Relaxed structures from a DFT study of interstitial Ni at the Ga core of the perfect 60° dislocation in GaAs (F-43m)

They can include metastable forms and reference structures, such as a clean host or a free molecule. Learned potentials proposed many of the starting structures, and made any amorphous part.

The defect in the dipole's cell (As288Ga288Ni), relaxed in r2SCAN:
577
Lattice="18.9511 -19.7375 -0.8986 22.6495 19.7375 0.508 0 0 16.0337" pbc="T T T"
As 24.832 -0.422 -0.183
Ga 27.061 0.499 -0.219
As 23.016 -3.703 0.024
Ga 18.332 -2.879 0.006
Ga 25.32 -2.861 0.034
Ga 23.181 -6.166 0.15
As 16.096 -3.752 0.092
As 20.654 -16.859 0.209
Ga 23.033 -16.024 0.208
As 23.193 -13.558 0.239
As 25.605 -10.276 0.237
Ga 20.933 -9.447 0.227
As 20.875 -6.987 0.169
As 27.947 -6.925 0.217
Ga 16.265 -6.192 0.228
As 30.297 -3.457 0.213
Ga 16.154 -16.014 0.274
As 16.288 -13.563 0.329
Ga 25.556 -12.766 0.256
Ga 18.593 -12.731 0.269
As 18.629 -10.277 0.27
Ga 27.95 -9.443 0.278
Ga 30.286 -6.009 0.284
Ga 14.069 -9.477 0.389
As 14.009 -7.056 0.394
Ga 11.641 -3.019 0.422
As 11.134 -0.644 0.393
As 11.784 -10.288 0.513
Ga 32.802 -2.798 0.478
Ga 9.471 -6.37 0.624
As 40.443 -0.44 0.644
As 7.159 -7.052 0.727
As 9.467 -3.988 0.749
As 33.449 -0.358 0.676
Ga 35.958 0.526 0.704
Ni 31.336 0.96 0.667
As 36.475 2.929 0.846
Ga 5.166 -2.859 0.878
Ga 1.212 0.443 1.039
Ga 32.155 3.953 0.985
Ga 34.447 7.043 0.961
As 5.707 -0.442 1.074
Ga 8.134 0.329 1.072
As 8.823 2.743 1.143
As 30.009 2.881 1.102
As 32.134 6.347 1.051
Ga 27.56 7.068 1.245
Ga 29.812 10.278 1.165
Ga 11.357 3.45 1.273
As 11.315 6.002 1.258
Ga 13.651 6.922 1.335
As 13.654 9.444 1.283
As 27.522 9.488 1.263
As 16.06 12.753 1.348
Ga 25.329 13.583 1.343
Ga 25.455 3.73 1.444
As 18.404 6.152 1.416
As 25.313 6.179 1.365
Ga 20.71 6.981 1.414
As 20.667 9.444 1.381
Ga 16 10.266 1.35
Ga 22.972 10.278 1.357
As 23.024 12.736 1.381
Ga 18.42 13.551 1.393
As 18.62 16.016 1.444
As 25.499 16.037 1.42
As 16.251 2.835 1.473
As 23.211 2.862 1.525
Ga 18.554 3.686 1.505
Ga 20.997 16.861 1.459
As 14.441 -0.544 1.554
Ga 16.67 0.386 1.679
As 21.343 -0.443 1.763
Ga 23.593 0.421 1.757
As 28.262 -0.351 1.868
As 19.514 -3.716 2.032
Ga 21.788 -2.882 1.997
As 26.592 -3.66 2.083
Ga 14.928 -2.93 2.078
Ga 19.554 -16.018 2.223
Ga 22.047 -12.732 2.245
As 22.094 -10.267 2.234
Ga 24.423 -9.453 2.231
As 17.42 -7.008 2.232
As 24.384 -6.979 2.171
Ga 19.697 -6.169 2.165
Ga 26.709 -6.137 2.199
Ga 28.928 -2.763 2.157
As 17.219 -16.877 2.26
As 19.718 -13.561 2.265
Ga 15.198 -12.709 2.35
As 29.116 -10.318 2.302
Ga 17.489 -9.451 2.28
As 31.469 -6.888 2.318
As 15.205 -10.28 2.379
Ga 12.865 -6.266 2.416
Ga 33.849 -6.132 2.445
As 12.745 -3.853 2.405
Ga 10.632 -9.527 2.54
As 34.011 -3.647 2.473
Ga 36.449 -2.867 2.548
As 10.608 -7.128 2.6
As 37.013 -0.438 2.65
Ga 39.389 0.427 2.653
Ga 6.07 -6.211 2.756
Ga 8.456 -3.096 2.796
Ga 30.249 0.657 2.793
Ga 32.782 0.838 2.762
As 6.154 -3.779 2.857
Ga 35.498 3.836 2.891
As 2.271 -0.418 3.044
As 33.19 3.193 3.013
As 35.555 6.248 2.952
As 9.046 -0.729 3.099
Ga 4.651 0.435 3.077
As 5.209 2.863 3.109
Ga 7.657 3.62 3.142
Ga 30.985 7.095 3.078
As 30.958 9.5 3.142
Ga 28.807 3.781 3.167
As 7.761 6.112 3.167
As 28.73 6.22 3.181
Ga 10.14 6.89 3.241
As 12.667 2.705 3.316
Ga 12.485 10.318 3.267
Ga 26.394 10.298 3.283
As 26.423 12.735 3.331
Ga 13.142 0.233 3.436
As 26.606 2.856 3.435
Ga 14.988 3.636 3.434
As 14.878 6.122 3.364
As 21.882 6.159 3.424
Ga 17.206 6.965 3.407
Ga 24.162 7.002 3.37
As 17.178 9.443 3.366
As 24.111 9.452 3.353
Ga 19.507 10.263 3.385
As 19.567 12.73 3.398
Ga 21.897 13.562 3.395
Ga 24.43 16.886 3.44
As 19.764 2.858 3.536
Ga 22.039 3.701 3.513
As 22.092 16.022 3.457
As 17.892 -0.445 3.732
Ga 20.151 0.411 3.732
As 24.738 -0.46 3.812
Ga 26.959 0.411 3.793
As 22.997 -3.723 4.033
Ga 18.332 -2.879 4.016
Ga 25.298 -2.883 4.043
As 16.096 -3.752 4.101
As 20.654 -16.86 4.22
Ga 23.033 -16.025 4.218
As 23.195 -13.557 4.249
As 25.608 -10.273 4.246
Ga 20.927 -9.455 4.236
As 20.866 -6.997 4.178
As 27.956 -6.915 4.225
Ga 16.266 -6.191 4.237
Ga 23.171 -6.181 4.159
As 30.338 -3.418 4.212
Ga 16.141 -16.028 4.279
As 16.284 -13.576 4.337
Ga 25.558 -12.764 4.266
Ga 18.587 -12.738 4.277
As 18.623 -10.285 4.279
Ga 27.953 -9.435 4.287
Ga 30.297 -5.979 4.291
Ga 14.07 -9.473 4.399
As 14.009 -7.053 4.403
Ga 11.64 -3.02 4.43
As 11.133 -0.645 4.402
As 11.784 -10.276 4.524
Ga 32.901 -2.733 4.469
Ga 9.469 -6.373 4.632
As 7.157 -7.058 4.733
As 40.429 -0.435 4.666
As 33.646 -0.337 4.672
Ga 36.008 0.437 4.679
As 9.466 -3.99 4.757
Ga 5.165 -2.859 4.887
As 36.487 2.869 4.85
Ga 34.444 7.06 4.978
As 5.707 -0.443 5.084
Ga 8.135 0.33 5.081
Ga 1.202 0.442 5.055
Ga 32.11 4.011 5.068
As 32.127 6.391 5.076
As 8.825 2.743 5.152
As 29.874 3.169 5.224
Ga 27.581 7.023 5.223
Ga 29.811 10.27 5.17
Ga 11.359 3.451 5.282
As 11.316 6.003 5.266
Ga 13.652 6.923 5.344
As 13.656 9.446 5.291
As 27.53 9.456 5.253
Ga 30.339 0.793 5.412
Ga 25.46 3.728 5.423
As 18.406 6.152 5.426
As 25.319 6.173 5.364
Ga 20.713 6.981 5.423
As 20.668 9.444 5.39
Ga 16 10.272 5.36
Ga 22.974 10.277 5.364
As 23.024 12.735 5.391
As 16.058 12.762 5.359
Ga 18.418 13.559 5.402
Ga 25.33 13.582 5.352
As 25.499 16.036 5.43
As 16.253 2.836 5.483
As 23.216 2.857 5.53
Ga 18.556 3.686 5.516
As 18.611 16.027 5.457
Ga 20.99 16.865 5.47
As 14.443 -0.542 5.563
Ga 16.672 0.387 5.69
As 21.342 -0.444 5.785
As 28.25 -0.335 5.818
Ga 23.594 0.416 5.785
As 19.512 -3.719 6.043
Ga 21.786 -2.884 6.008
As 26.593 -3.657 6.085
Ga 14.929 -2.927 6.088
Ga 28.924 -2.73 6.128
Ga 19.548 -16.021 6.233
As 22.093 -10.269 6.243
Ga 24.423 -9.453 6.24
As 17.416 -7.015 6.241
As 24.384 -6.979 6.178
Ga 19.693 -6.173 6.175
Ga 26.709 -6.133 6.204
As 17.214 -16.881 6.269
As 19.716 -13.563 6.274
Ga 22.045 -12.733 6.254
As 29.118 -10.315 6.31
Ga 17.481 -9.461 6.288
As 31.471 -6.881 6.323
Ga 15.177 -12.732 6.354
As 15.197 -10.297 6.385
Ga 12.868 -6.261 6.426
As 12.746 -3.849 6.414
Ga 33.847 -6.113 6.456
As 34.007 -3.626 6.503
Ga 10.636 -9.515 6.553
As 10.61 -7.118 6.611
Ga 36.445 -2.86 6.572
Ga 32.47 0.687 6.605
As 36.999 -0.435 6.698
Ga 39.371 0.424 6.689
Ga 6.071 -6.214 6.763
Ga 8.456 -3.097 6.803
As 6.154 -3.781 6.865
Ga 35.438 3.776 6.862
As 35.536 6.202 6.949
As 33.154 3.033 6.978
As 9.046 -0.729 7.107
As 2.269 -0.418 7.056
Ga 4.649 0.435 7.086
As 5.21 2.862 7.118
Ga 30.986 7.126 7.109
Ga 7.657 3.621 7.15
Ga 28.738 3.918 7.235
As 7.762 6.113 7.176
Ga 10.141 6.892 7.249
As 30.961 9.525 7.16
As 12.668 2.707 7.325
As 28.71 6.322 7.25
Ga 12.485 10.324 7.273
Ga 26.403 10.28 7.281
As 26.427 12.723 7.333
Ga 13.142 0.235 7.445
Ga 14.989 3.637 7.443
As 14.879 6.124 7.372
As 21.888 6.158 7.431
Ga 17.207 6.968 7.415
Ga 24.171 6.998 7.377
As 17.178 9.446 7.374
As 24.115 9.448 7.359
Ga 19.507 10.266 7.393
As 19.566 12.733 7.406
Ga 21.896 13.563 7.403
Ga 24.427 16.886 7.449
As 19.771 2.859 7.546
As 26.583 2.918 7.46
Ga 22.049 3.702 7.52
As 22.089 16.023 7.466
As 17.893 -0.445 7.746
Ga 20.153 0.411 7.749
As 24.83 -0.424 7.819
Ga 27.057 0.511 7.763
As 23.011 -3.706 8.041
Ga 18.332 -2.879 8.025
Ga 25.315 -2.863 8.044
As 16.097 -3.753 8.11
As 20.656 -16.861 8.227
Ga 23.034 -16.025 8.226
Ga 20.928 -9.451 8.244
As 20.872 -6.991 8.186
As 27.954 -6.918 8.23
Ga 16.265 -6.193 8.245
Ga 23.178 -6.169 8.165
As 30.321 -3.427 8.202
Ga 16.121 -16.034 8.278
As 16.277 -13.58 8.342
As 23.194 -13.558 8.257
Ga 25.557 -12.764 8.274
Ga 18.582 -12.74 8.283
As 18.623 -10.284 8.287
As 25.608 -10.274 8.254
Ga 27.952 -9.436 8.294
Ga 30.291 -5.98 8.293
Ga 14.068 -9.479 8.404
As 14.009 -7.057 8.411
Ga 11.641 -3.016 8.439
As 11.133 -0.642 8.411
As 11.785 -10.289 8.529
Ga 32.853 -2.718 8.492
Ga 9.471 -6.367 8.642
As 33.438 -0.288 8.639
As 7.158 -7.047 8.746
As 40.432 -0.439 8.684
Ga 35.866 0.449 8.671
As 9.467 -3.985 8.766
As 36.457 2.866 8.841
Ga 5.165 -2.86 8.894
Ga 32.14 3.955 9.012
Ga 34.443 7.043 8.973
As 5.705 -0.443 9.093
Ga 8.134 0.33 9.089
Ga 1.203 0.441 9.069
As 32.135 6.348 9.073
As 8.824 2.743 9.16
As 29.897 3.129 9.198
Ga 29.812 10.284 9.187
Ga 11.358 3.452 9.29
As 11.316 6.004 9.274
Ga 27.563 7.076 9.277
As 13.655 9.448 9.298
As 27.522 9.494 9.286
As 18.408 6.154 9.433
As 25.316 6.187 9.387
Ga 13.651 6.926 9.351
Ga 20.716 6.982 9.43
As 20.67 9.445 9.398
Ga 15.999 10.276 9.368
Ga 22.976 10.277 9.372
As 23.024 12.735 9.398
As 16.057 12.766 9.367
Ga 18.418 13.559 9.414
Ga 25.332 13.576 9.355
As 25.498 16.032 9.436
As 16.255 2.837 9.491
As 23.214 2.86 9.549
Ga 18.56 3.687 9.523
Ga 25.448 3.742 9.462
As 18.612 16.024 9.473
Ga 20.989 16.862 9.482
As 14.442 -0.541 9.572
Ga 16.671 0.387 9.7
As 21.373 -0.436 9.792
As 28.263 -0.355 9.83
Ga 23.635 0.421 9.784
Ga 21.794 -2.878 10.016
As 19.519 -3.713 10.051
As 26.6 -3.653 10.092
Ga 14.93 -2.927 10.096
Ga 28.944 -2.765 10.143
Ga 30.248 0.914 10.075
Ga 19.545 -16.021 10.234
As 22.094 -10.266 10.25
Ga 24.423 -9.45 10.247
As 17.42 -7.01 10.249
As 24.386 -6.975 10.185
Ga 19.698 -6.168 10.182
Ga 26.712 -6.132 10.21
As 17.208 -16.882 10.264
As 19.714 -13.562 10.279
Ga 22.044 -12.732 10.26
As 29.117 -10.316 10.318
Ga 17.485 -9.456 10.296
As 31.468 -6.882 10.328
Ga 15.185 -12.725 10.36
As 15.201 -10.291 10.393
Ga 12.868 -6.262 10.432
As 12.747 -3.85 10.422
Ga 33.844 -6.115 10.464
As 33.996 -3.626 10.505
Ga 10.639 -9.518 10.555
As 10.612 -7.121 10.617
Ga 36.432 -2.858 10.579
As 36.936 -0.424 10.675
Ga 39.334 0.425 10.682
Ga 32.55 0.736 10.723
Ga 6.071 -6.207 10.774
Ga 8.457 -3.094 10.812
As 6.154 -3.777 10.874
Ga 35.467 3.794 10.866
As 33.18 3.08 10.988
As 35.544 6.215 10.956
As 9.048 -0.728 11.115
As 2.269 -0.42 11.067
Ga 4.649 0.434 11.097
As 5.208 2.862 11.127
Ga 31.001 7.111 11.102
Ga 7.656 3.62 11.159
Ga 28.779 3.891 11.239
As 7.762 6.113 11.184
As 30.967 9.514 11.163
As 12.668 2.706 11.332
As 28.726 6.302 11.263
Ga 10.14 6.892 11.258
Ga 12.485 10.323 11.281
Ga 26.394 10.302 11.306
As 26.424 12.738 11.349
Ga 14.989 3.638 11.45
As 14.879 6.124 11.379
As 21.884 6.16 11.443
Ga 17.207 6.968 11.422
Ga 24.163 7.005 11.393
As 17.178 9.446 11.381
As 24.112 9.455 11.372
Ga 19.507 10.265 11.402
As 19.566 12.733 11.416
Ga 21.897 13.562 11.413
Ga 13.14 0.235 11.452
As 26.609 2.914 11.476
Ga 22.045 3.703 11.535
As 22.089 16.022 11.478
Ga 24.427 16.883 11.457
As 19.77 2.859 11.556
As 17.901 -0.442 11.75
As 24.851 -0.423 11.841
Ga 20.163 0.412 11.751
Ga 27.082 0.506 11.811
As 23.018 -3.702 12.049
Ga 18.335 -2.877 12.033
As 16.099 -3.75 12.117
Ga 25.324 -2.862 12.056
As 20.646 -16.86 12.234
Ga 23.029 -16.025 12.233
As 20.875 -6.987 12.194
As 27.951 -6.92 12.24
Ga 23.181 -6.165 12.174
As 30.313 -3.442 12.228
Ga 16.146 -16.027 12.282
As 16.285 -13.574 12.349
As 23.192 -13.558 12.264
Ga 25.556 -12.765 12.282
Ga 18.588 -12.735 12.29
As 18.627 -10.28 12.295
As 25.606 -10.274 12.262
Ga 20.931 -9.447 12.252
Ga 27.951 -9.44 12.303
Ga 16.267 -6.19 12.253
Ga 30.29 -5.998 12.305
Ga 14.071 -9.474 12.412
As 14.011 -7.053 12.418
Ga 11.641 -3.018 12.447
As 11.134 -0.643 12.419
As 11.787 -10.282 12.536
Ga 32.832 -2.775 12.509
Ga 9.472 -6.37 12.649
As 40.403 -0.433 12.683
As 33.48 -0.34 12.678
Ga 35.908 0.457 12.702
As 7.159 -7.052 12.752
As 9.467 -3.988 12.774
As 36.486 2.875 12.843
Ga 5.167 -2.858 12.904
Ga 32.142 3.969 13.02
Ga 34.448 7.052 12.979
As 5.712 -0.443 13.1
Ga 8.138 0.33 13.098
Ga 1.189 0.442 13.072
As 32.138 6.359 13.084
As 8.825 2.743 13.168
As 29.934 3.062 13.221
Ga 29.814 10.278 13.189
Ga 11.359 3.451 13.298
As 11.316 6.003 13.282
Ga 27.57 7.062 13.282
As 13.655 9.446 13.305
As 27.526 9.485 13.293
As 18.404 6.153 13.441
As 25.318 6.185 13.394
Ga 13.651 6.924 13.359
Ga 20.71 6.982 13.439
As 20.667 9.443 13.406
Ga 15.999 10.272 13.375
Ga 22.972 10.278 13.383
As 23.025 12.735 13.407
As 16.056 12.763 13.373
Ga 18.416 13.562 13.422
Ga 25.329 13.585 13.369
As 25.501 16.037 13.445
As 16.251 2.836 13.498
Ga 18.554 3.687 13.53
Ga 25.462 3.74 13.477
As 18.603 16.031 13.481
Ga 20.982 16.865 13.49
As 14.442 -0.542 13.577
As 23.222 2.862 13.557
Ga 16.67 0.387 13.703
As 21.371 -0.435 13.797
Ga 23.631 0.424 13.794
As 28.337 -0.328 13.887
Ga 21.796 -2.876 14.024
As 19.521 -3.711 14.058
As 26.605 -3.645 14.105
Ga 14.929 -2.928 14.103
Ga 19.546 -16.019 14.248
As 24.389 -6.971 14.195
Ga 19.701 -6.164 14.191
Ga 26.715 -6.128 14.221
Ga 28.947 -2.755 14.173
As 17.205 -16.876 14.283
As 19.715 -13.56 14.289
Ga 22.046 -12.73 14.269
As 22.096 -10.264 14.258
As 29.115 -10.32 14.326
Ga 17.492 -9.447 14.304
Ga 24.425 -9.448 14.256
As 17.423 -7.004 14.257
As 31.466 -6.892 14.34
Ga 15.205 -12.705 14.368
As 15.209 -10.277 14.402
Ga 12.869 -6.262 14.441
As 12.747 -3.85 14.43
Ga 33.844 -6.133 14.474
As 33.989 -3.644 14.521
Ga 30.255 0.984 14.484
Ga 10.64 -9.518 14.565
As 10.612 -7.121 14.626
Ga 36.426 -2.864 14.596
As 36.934 -0.423 14.711
Ga 39.345 0.432 14.703
Ga 32.754 0.792 14.695
Ga 6.071 -6.211 14.781
Ga 8.457 -3.096 14.821
As 6.155 -3.779 14.882
Ga 35.535 3.842 14.86
As 33.259 3.141 14.977
As 35.564 6.251 14.963
As 9.047 -0.729 15.125
As 2.273 -0.418 15.063
Ga 4.652 0.436 15.099
As 5.208 2.863 15.133
Ga 31.001 7.121 15.111
Ga 7.656 3.62 15.166
Ga 28.812 3.894 15.233
As 7.761 6.112 15.192
As 30.967 9.52 15.172
As 12.667 2.705 15.341
As 28.731 6.302 15.274
Ga 10.14 6.889 15.266
Ga 12.484 10.315 15.29
Ga 26.393 10.299 15.309
As 14.877 6.123 15.388
As 21.881 6.159 15.448
Ga 17.205 6.965 15.43
Ga 24.161 7.002 15.4
As 17.177 9.443 15.388
As 24.111 9.452 15.38
Ga 19.506 10.262 15.409
As 19.568 12.729 15.42
As 26.423 12.736 15.356
Ga 21.898 13.562 15.419
Ga 13.142 0.234 15.46
As 26.629 2.92 15.486
Ga 14.987 3.636 15.459
Ga 22.04 3.703 15.538
As 22.094 16.021 15.478
Ga 24.43 16.886 15.464
As 19.765 2.859 15.56
As 17.891 -0.445 15.754
Ga 20.15 0.411 15.751
